Crystal; Symmetry; Case; Theory; Result
platinum antimonide Pt3Sb; I4/mmm; -; DFT (r2SCAN); "crystallographic density D_x 17.46 g/cc; formation energy with respect to competing phases 79 meV per atom; cohesive energy of the solid 5.08 eV atom⁻¹; density of states at the Fermi level 0.13 per eV per atom"
barium lanthanum phosphide Ba2LaP2; P-3m1; -; DFT-PBE; ΔH_f -1.14 eV atom⁻¹
MgGeN2; I-42d; temperature: 300; Boltzmann equation in PET-OMAD (on a structure that the potential relaxed and DFT didn't); MFP below which phonons contribute 50% of κ_lat at 300 K (ML potential, BTE) 179.0 nm
In2TeSe2; I41md; -; DFT-PBEsol; ΔH_f -0.41 eV atom⁻¹